## Ti<sub>4</sub>CoCu [P4/mmm, tetragonal]
r²SCAN results
site-resolved magnetic moment (Co): 1.19 μB

## CaYPuO6 [P-31c]
r²SCAN results
site-resolved magnetic moment (Pu): 1.16 μB
site-resolved magnetic moment (O): -0.06 μB

## Eu<sub>2</sub>Pt<sub>2</sub>O<sub>7</sub> [Fd-3m, cubic]
r²SCAN results
site-resolved magnetic moment (Eu): 5.94 μB

## Na1 S6 U1 Y2 [R3]
r2SCAN+rVV10 results
site-resolved magnetic moment (U): 1.19 μB

## MoNi<sub>12</sub>Al<sub>3</sub> [P4/mmm, tetragonal]
r²SCAN results
site-resolved magnetic moment (Mo): -0.03 μB

## Ba<sub>4</sub>InO [I4<sub>1</sub>/a, tetragonal]
r²SCAN results
site-resolved magnetic moment (In): -0.13 μB

## LaW<sub>9</sub>O<sub>28</sub> [P6mm, hexagonal]
r2SCAN+U results
site-resolved magnetic moment (La): -0.05 μB

## Hf<sub>2</sub>Cr<sub>3</sub>Fe [C2/m, monoclinic]
r²SCAN results
site-resolved magnetic moment (Hf): -0.27 μB
site-resolved magnetic moment (Fe): 2.20 μB